First-principles data

When the neutral point defect Ti<sub>Nb</sub> in cubic TiNbCo<sub>4</sub> (F-43m, no. 216) (supercell size: 24 atoms) is calculated with DFT (PBEsol), the DOS within ~0.4 eV of E<sub>F</sub> is 1.431 states/eV per atom, the spin polarisation near the Fermi level is -11.93 % and the maximum local spin moment is 0.450 Bohr magnetons.
We ran optB88-vdW on the neutral point defect S<sub>i</sub> in orthorhombic ordered W<sub>0.25</sub>Mo<sub>0.75</sub>S<sub>2</sub> (Pmm2, no. 25) (vs. pure elements, 24 atoms/cell) (remark: doubtful: it includes the strain energy of another functional's geometry) and found that its formation energy E<sub>f</sub> is 3.72 eV.
When the (100) surface of rutile VO2 (P42/mnm) (9.1 Å film) is calculated with r²SCAN+rVV10 (remark: doubtful: it includes the strain energy of another functional's geometry), the γ<sub>surf</sub> is 0.96 J m-2.
We ran DFT-LDA on Nb2W3Mo2 (C2/m) and found that its lattice parameter a is 9.966 Å, its b lattice parameter is 3.146 Å, its lattice parameter c is 7.060 Å, its density ρ is 14.09 g/cm^3, its nearest-neighbor distance averaged over all atoms is 2.713 Å and its lattice angle β of the conventional cell is 98.25 °.
When cubic Ca<sub>6</sub>N<sub>2</sub>BiSb (Fm-3m, no. 225) is calculated with DFT (PBE), the formation enthalpy is -1.06 eV/atom.
When the neutral point defect C<sub>i</sub> in hexagonal ZrN (P6<sub>3</sub>/mmc, no. 194) (supercell of 36 atoms, under nitrogen-rich conditions) is calculated with DFT-LDA (remark: doubtful: it includes the strain energy of another functional's geometry), the formation energy E<sub>f</sub> is 4.01 eV.
When a neutral Ge-on-Si antisite (site 2 of 2) in Pd6GeSi2 (P3) (27-atom cell) is calculated with DFT (PBE), the DOS within ~0.4 eV of E<sub>F</sub> is 0.226 states/eV per atom.
When a neutral Mo vacancy in WMoN2 (P3m1) (36-atom cell) is calculated with DFT (PBEsol), the mean outward NN displacement Δr around the defect is 0.046 Å and the largest displacement of a host atom is 0.249 Å.
When the (010) surface of petříčekite (CuSe<sub>2</sub>) (15.3 Å thin film) is calculated with DFT (PBEsol), the DOS within ~0.2 eV of E<sub>F</sub> is 0.520 states/eV per atom.
When cubic ordered Rb<sub>0.75</sub>Na<sub>0.25</sub> (Fm-3m, no. 225) is calculated with PET-OMat-S (machine-learned potential), the formation enthalpy is 0.02 eV/atom.
We ran DFT (PBEsol) on the point defect P<sub>As</sub> (4-fold site) in rhombohedral FeNiAs<sub>4</sub> (R-3m, no. 166) (substituted fraction x = 1/16) and found that its substitution energy is -0.04 eV.
When the point defect Ga<sub>Al</sub> (site 7 of 8) in tetragonal ScHf<sub>3</sub>Al<sub>12</sub> (P4mm, no. 99) (substituted fraction x = 1/24) is calculated with PET-MAD-S 1.6 (machine-learned potential), the substitution energy is 0.00 eV.